- boron nitride (Fmm2): r²SCAN (remark: doubtful: it includes the strain energy of another functional's geometry) heat of formation -1.37 eV per atom [measured: BN (phase not stated): formation enthalpy -254.4 kJ/mol, or -1.318 eV/atom (298 K)]